Calculated properties

1. rhombohedral La8Bi3Te4Se (space group R-3m, No. 166), V_La[0] (next to 3 Bi and 3 Te), supercell size: 32 atoms: optB86b-vdW density of states within about 0.4 eV of the Fermi energy 0.532 states/eV per atom
2. cubic Mo-Mn-Fe-Al compound MoMnFeAl (space group F-43m, No. 216): OFR2 density of states within about 0.4 eV of the Fermi energy 0.575 states/eV per atom
3. rhombohedral Ba-Sr-Pd-Al compound BaSrPdAl (space group R3m, No. 160), Ba_Sr[0], supercell size: 28 atoms: r²SCAN+SOC density of states within about 0.4 eV of the Fermi energy 0.874 states/eV per atom
4. tetragonal Zr-Ag-Zn compound ZrAgZn2 (space group P4/mmm, No. 123): r²SCAN+SOC density of states within about 0.4 eV of the Fermi energy 0.523 states/eV per atom
5. monoclinic Sc-Fe-Ga compound ScFe5Ga7 (space group Cm, No. 8), V_Fe[0] (next to 4 Fe and 6 Ga), supercell size: 26 atoms: HISS density of states within about 0.4 eV of the Fermi energy 0.252 states/eV per atom, spin polarisation in the vicinity of the Fermi level -17.18 %, total spin magnetic moment of the cell 23.67 μ_B, highest spin magnetic moment among all atomic sites 3.053 μ_B
6. TiV5Sn2 (space group P-4m2), neutral V vacancy (next to 2 Ti), 32-atom cell: GGA-PBEsol density of states within about 0.4 eV of the Fermi energy 1.285 states/eV per atom
7. rhombohedral zirconium tungsten titanium carbide (Zr2WTi2C5) (space group R3m, No. 160): BEEF-vdW density of states within about 0.4 eV of the Fermi energy 0.266 states/eV per atom
8. monoclinic barium antimonide (BaSb3) (space group C2/m, No. 12), Sn_Sb (3-fold site), 1-in-24 replacement: TM density of states within about 0.4 eV of the Fermi energy 0.185 states/eV per atom
9. triclinic Pd-Ag compound Pd2Ag5 (space group P-1, No. 2), V_Ag[0] (next to 8 Ag and 4 Pd), supercell size: 28 atoms: r²SCAN density of states within about 0.4 eV of the Fermi energy 0.270 states/eV per atom
10. Ti2TaAlC2 (space group P-3m1): HSE density of states within about 0.4 eV of the Fermi energy 0.260 states/eV per atom
11. tetragonal Cu3AsSe4 (space group I-42m, No. 121): vdW-DF3-opt2 density of states within about 0.4 eV of the Fermi energy 0.442 states/eV per atom
12. rhombohedral Sc8SiAs3Te4 (space group R-3m, No. 166): HSE density of states within about 0.4 eV of the Fermi energy 0.323 states/eV per atom
13. monoclinic Pd-Au-Zn compound Pd5Au2Zn2 (space group C2/m, No. 12), V_Pd[0] (next to 3 Au, 6 Pd and 3 Zn), supercell size: 36 atoms: r²SCAN+SOC density of states within about 0.4 eV of the Fermi energy 0.463 states/eV per atom
14. trigonal Ge2SSe (space group P3m1, No. 156), Sb_Se, 1-in-9 replacement: LDA density of states within about 0.4 eV of the Fermi energy 0.124 states/eV per atom
15. RuRh2Al3 (space group P4/mmm), In substituting for Al (8-fold site), 1 in 12: AM05 density of states within about 0.4 eV of the Fermi energy 0.329 states/eV per atom
16. rhombohedral Ba-Ca-Au compound Ba2CaAu (space group R3m, No. 160), Rb_Ba (12-fold site), 7.14% Rb-doped: GGA-PBEsol density of states within about 0.4 eV of the Fermi energy 1.057 states/eV per atom
17. cubic Ta-Rh-Co compound TaRhCo4 (space group F-43m, No. 216), Mo_Ta, 1-in-4 replacement: optB86b-vdW density of states within about 0.4 eV of the Fermi energy 1.405 states/eV per atom, spin polarisation in the vicinity of the Fermi level -52.04 %, total spin magnetic moment of the cell 22.18 μ_B, highest spin magnetic moment among all atomic sites 1.362 μ_B
18. orthorhombic Ca-Au-Al compound CaAu2Al (space group Pnma, No. 62): mBEEF density of states within about 0.4 eV of the Fermi energy 0.329 states/eV per atom
19. triclinic niobium nickel sulfide (Nb2NiS4) (space group P-1, No. 2): GFN1-xTB (tight binding) density of states within about 0.4 eV of the Fermi energy 1.073 states/eV per atom
20. MgPd7Te2 (space group I4/mmm): r²SCAN+rVV10 density of states within about 0.4 eV of the Fermi energy 0.429 states/eV per atom
21. Ag5Cu2Al7 (space group P-6m2), Si substituting for Al (site 1 of 4), 14.3% Si: SCAN (remark: doubtful: the cells may differ in a second way, such as a distortion that only some of them made, so their differences needn't come from the stated change) density of states within about 0.4 eV of the Fermi energy 0.240 states/eV per atom
22. tetragonal Hf-Rh-Co compound Hf3RhCo2 (space group P4/mmm, No. 123), Fe_Co, 1-in-8 replacement: GGA-PBEsol density of states within about 0.4 eV of the Fermi energy 0.898 states/eV per atom, spin polarisation in the vicinity of the Fermi level -1.46 %
23. rhombohedral Ba-Ag compound Ba3Ag2 (space group R-3, No. 148): HSE density of states within about 0.4 eV of the Fermi energy 0.853 states/eV per atom
24. hexagonal Sr-Ca-Pd-In compound SrCaPd4In2 (space group P-6m2, No. 187), V_In[0], supercell size: 32 atoms: r²SCAN density of states within about 0.4 eV of the Fermi energy 0.417 states/eV per atom